| compound | symmetry | system | method | remark | result |
|---|---|---|---|---|---|
| ordered Mg₀.₂Cd₀.₂Zn₀.₆O | Cm, No. 8 | - | PBE+D3(BJ) | - | m_e* 0.15 m_e |
| ordered Ga₀.₂Al₀.₈As₀.₆Sb₀.₄ | R3m, No. 160 | (112̄0) facet, 4.2-Å-thick slab | DFT-PBEsol | - | valence band maximum below the vacuum level 5.38 eV |
| vacancy-ordered double perovskite Cl₆PdRb₂ | Fm3̄m, No. 225 | (111) facet, 5.7-Å-thick slab | SCAN | - | computed min. direct gap 1.867 eV |
| In2Ga3AlSb6 | P1 | neutral In vacancy (site 2 of 2), 24-atom cell, from the pure elements | DFT (LDA) | doubtful: it includes the strain energy of another functional's geometry | defect formation energy 2.71 eV |
| CaF₁₂Mg₇O₂ | Pm, No. 6 | - | BLYP | doubtful: it includes the strain energy of another functional's geometry | excess enthalpy over a mechanical mixture of P42/nmc Mg₄OF₆ and P42/nmc Ca₄OF₆ 6.799 meV atom⁻¹ |
| MoSeTe | P6̄m2, No. 187 | neutral Se-on-Mo antisite (Se_Mo) (next to 6 Te), 24-atom simulation cell, with respect to the elemental phases | SevenNet-0 (machine-learned potential) | doubtful: it includes the strain energy of another functional's geometry | defect formation energy 1.57 eV |
| GaAl5P3As3 | P3m1 | neutral Ga-on-Al antisite (site 3 of 5), 48-atom cell | HSE06@PBE | - | computed largest gap near E_F 1.995 eV; computed HOMO-LUMO gap 1.995 eV |
| Ge₆Pb₃Si₈Sn₃ | Pm, No. 6 | - | DFT (LDA) | - | computed VBM–CBM gap 0.00 eV |
| NaBaPbReO6 | F-43m | - | LAK | - | V/N 14.3 Å³ per atom |
| La₂Sn₃Zn₆ | P6̄2m, No. 189 | - | DFT-r2SCAN | - | density of states within about 0.4 eV of the Fermi energy 0.199 states/eV per atom |
| CSZr₂ MAX phase | P6₃/mmc, No. 194 | - | DFT-r2SCAN | - | density of states within about 0.4 eV of the Fermi energy 0.231 states/eV per atom |
| Au2AgPd5In2 | Pm | - | DFT-PBE | - | density of states within about 0.4 eV of the Fermi energy 0.452 states/eV per atom |